Li4PuO5 (I4/m): calculated and measured properties

Density
- calculated, r2SCAN meta-GGA: 6.01 g/cm³
- calculated, r²SCAN+U: 6 g/cm³
- lab: 5.84 g/cm³ (tetragonal)